Calculated properties

formula	space group	system	method	remark	result
clean ZnO(10-10) (wurtzite)	-	reaction Sn(NMe2)4 → Sn(NMe2)3* + NMe2* (dissociative adsorption), slab model with a 1.34 nm² lateral cell	HSE06-D3(BJ)//r2SCAN+rVV10	not checked against measurements	E_ads before reaction (negative = bound) -3.51 eV; reaction energy ΔE, separated reactants → product, at the most favorable site found -3.73 eV
m-HfO2	-	defect pair of a La substitutional on Hf and an Al substitutional on Hf, charge -1, spin 1/2, about C1 symmetry, nucleus: O with 1 O at 2.11 Å and 3 Hf at 2.12 to 2.15 Å, 2.11 Å from the atom with the most spin	DFT-HSE06	this charge is never the stable one	p-orbital spin population in the atom's PAW sphere 0.415 electrons
bond-breaking step MoOCl3* → MoCl3* + O* on aluminum-precovered molybdenum (110), 14.3 Al nm⁻²	-	slab area 1.12 × 10⁻¹⁴ cm² per cell	rev-vdW-DF2	this method missed its lab check on clean surfaces' barriers; further bonds break past the saddle	transition-state energy referenced to the vapor-phase reactant -3.18 eV; E_TS(covered) − E_TS(clean), both relative to the gas phase 1.62 eV
gaseous Mg(OH)(OEt)	-	name: ethoxo(hydroxo)magnesium	binary-encounter-Bethe (BEB) theory on G0W0 levels//ωB97X-D3(BJ)	not checked against measurements	electron energy at the ionization cross section maximum 76 eV
anatase TiO2	-	vanadium substitutional on Ti, charge +2, spin 1/2, about C1 symmetry, nucleus: Ti with 6 O at 1.88 to 2.23 Å, 2.23 Å from the atom with the most spin	DD-PBE0 on HSE06 geometries	hardly checked against measurements for such a metal; a lower, rearranged state exists	⁴⁷Ti isotropic hyperfine coupling constant 1.92 MHz; ⁴⁷Ti anisotropic hyperfine coupling b (A∥ = a + 2b) 0.06 MHz
amorphous In-Ga-Zn oxide (In:Ga:Zn = 3:2:1)	-	O atom (bonded to 3 In and 1 Ga at 1.85 to 2.52 Å), defect-free, quenched sample 5	r2SCAN with semicore states	such values missed their lab check; a learned potential made the glass	¹⁷O QCC (C_Q) 3.05 MHz
MoC	P-6m2	vacancy-mediated migration of Rh, on the C sublattice, in a pair with one C vacancy	RPBE on r2SCAN geometries	the same calculation in r2SCAN missed its lab check; an upper bound	Q at fixed vacancy concentration 1.69 eV
β-Si3N4(0001) with 6.0 NH2 and 6.0 NH per nm²	-	etch step (*N)2SiF2 + HCl(g) + H2O(g) → (*N)SiClF2 + *NH + H2O(g) (HCl breaking the Si-N back bond, with H2O as the proton's relay; once the site has reacted with 1 HF; the site also has a dative bond to *NH2), 1.50 nm² cell	HSE06-D3(BJ)//r2SCAN+rVV10	-	computed energy gap E_g of the thin slab with its surface states prior to the reaction 4.39 eV; highest occupied level of the slab relative to the vacuum level before reaction -5.19 eV; position of the slab's lowest empty level prior to reaction, with the vacuum level set to zero -0.80 eV; computed post-step slab gap (thin slab, incl. surface states, free of gaseous products) 4.78 eV; E_HOMO of the reacted slab (E_vac = 0, any gas product removed) -5.81 eV; E_LUMO − E_vac of the slab (after the step, any gaseous product desorbed) -1.02 eV
(111) superlattice composed of the perovskites CaTiO3 and CaZrO3	-	alternating 3 and 1 cation layers, zero stress, space group P21/c, pseudocubic axes with a ≤ b ≤ c	PBEsol on r2SCAN+rVV10 geometries	not checked against measurements	mean Ca Born charge Z* parallel to a 2.40 e; average Born effective charge of Ca along the b axis 2.44 e; average dynamical effective charge of calcium in the c direction 2.44 e; mean Ti Born charge Z* parallel to a 6.75 e; average Born effective charge of Ti along the b axis 6.67 e; average dynamical effective charge of titanium in the c direction 6.67 e
decomposition of chemisorbed or physisorbed N(CH3)3 to surface-bound CH3N(CH2)CH3 and H on Al/Ru-terminated RuAl(110)	-	-	RPBE//rev-vdW-DF2	not checked against measurements	ΔE_rxn (species adsorbed separately) -0.03 eV
gaseous InCl2(SMe)	-	name: dichloro(methanethiolato)indium	binary-encounter-Bethe (BEB) theory on Hartree-Fock orbitals with an ωB97M-V threshold	this method missed its lab check	peak electron-impact total ionization cross section (TICS) 15.8 Å²
one Br atom on free-standing graphene with a divacancy whose 4 rim atoms each carry one H	-	-	transition-state theory on r2SCAN+rVV10	not checked against measurements; the atom probably desorbs more easily than it passes; rough, by a factor of ten or more; no tunnelling	decadic logarithm of the rate coefficient in s⁻¹ for surmounting the through-sheet barrier from the landing site at 25 °C -64.1; log₁₀ of the TST pre-exponential factor in s⁻¹ for through-sheet crossing from the landing site, 25 °C 11.4; decadic logarithm of the rate coefficient in s⁻¹ for surmounting the through-sheet barrier from the landing site at 400 °C -22.0; log₁₀ of the TST pre-exponential factor in s⁻¹ for through-sheet crossing from the landing site, 400 °C 11.5